formula & case & functional & remark & result \\
\hline
bare (010)-oriented β-Ga2O3 surface & surface Ga atom (bonded to 3 O, and to Cl of the adsorbate; 0.1 Å above the adsorbate-free surface's top heavy atom; one of 2 alike) beside the adsorbed product of the step HfCl4 → HfCl3* + Cl*, coverage 0.73 per nm² & r²SCAN ΔSCF on r²SCAN+rVV10 geometries & its lab check passed, but had no case like this; the surface is metastable, as it has a lower form; the product may have lower forms & ΔBE(Ga 2p3/2) vs. the substrate peak 0.17 eV; initial-state component of the Ga 2p3/2 binding energy shift with respect to the substrate line 0.26 eV; Ga 2p3/2 core-level shift from the substrate line (final-state part only) -0.09 eV \\
GaN(10-10) with one NH2 on each surface Ga atom and one H on each surface N atom & surface Ga atom (bonded to 4 N; 2.7 Å below the surface's top heavy atom; one of 6 alike) & PBEsol ΔSCF on r²SCAN+rVV10 geometries & its lab check passed, but had no case like this & ΔBE(Ga 2p3/2) vs. the substrate peak 0.22 eV \\